We ran rev-vdW-DF2 on Bi2AsS2 [C2/m] and found that its formation energy is -0.3 eV atom⁻¹.
We ran r²SCAN+U on MgNb7V7AsO32 [P1] and found that its D_calc is 5.28 g/cm³ and its formation energy ΔE_cp relative to the most competing phases is 50 meV atom⁻¹.